formula  symmetry  case  functional  remark  result  expt.
β-Si3N4  -  -  DFT (r2SCAN)  with most of the surface rearranged  elongation of the equilibrium crystal habit 1.37; particle flatness (Wulff model) 1; surface area fraction of the dominant form on the equilibrium crystal shape 59 %; Wulff-averaged surface energy 2.49 J/m^2; E_form (5 nm NP) -1.073 eV per atom; sphericity of the Wulff shape 0.924  Si3N4 (phase not stated): mean surface energy 1.8 J/m² (clean powder surface)
Mg4Hg11CoS16  I-42m, tetragonal  -  r2SCAN+rVV10  -  B_0 62 GPa  -
MgIn2O4  Imma, orthorhombic  -  hybrid DFT (HSE06)  -  calculated smallest valence-to-conduction band separation at the same k-point 2.97 eV; calculated band gap including spin-orbit coupling 2.97 eV  -
Pt5Be3  P4/mmm  (103) surface  DFT (r2SCAN)  -  surface energy 1.96 J/m^2  -
AlGeO3  P-31m, trigonal  -  r2SCAN+rVV10  -  electron effective mass in the lightest direction 0.38 m_0; heaviest principal electron mass 0.51 m_0; CB to CB+1 separation ΔE at the CBM k-point 2.22 eV; minimum energy separation to the next conduction band for states near the CBM 2.07 eV; absolute CBM offset between spin channels 0.00 eV; effective hole mass m_h* along the direction of smallest mass 0.36 m_0  -
PtBe8Sn3Si4As16  I-4  -  DFT (r2SCAN)  -  atomic volume 20.2 A^3/atom  -
CdBe2Te3  Cc  -  r2SCAN+rVV10  -  shear modulus 29 GPa; Young's modulus (Y) 73 GPa  -
Sc2GeTe  R-3m  -  r2SCAN+rVV10  -  shear modulus 47 GPa; Young's modulus (Y) 115 GPa  -
AgInTeSe  Cc, monoclinic  (010)-oriented surface  r2SCAN+rVV10  -  ionisation energy 5.58 eV  -
LiBa7W8O32  I-4, tetragonal  -  B3LYP  -  atomic volume 17.2 A^3/atom  -
Rb3NaW2O8  P-3m1, trigonal  -  G0W0 with spin-orbit coupling  -  calculated energy gap 7.71 eV  -
Sn7SiO8(SO4)8  P-1, triclinic  -  r2SCANh  -  net magnetic moment μ 0.00 Bohr magnetons per atom  -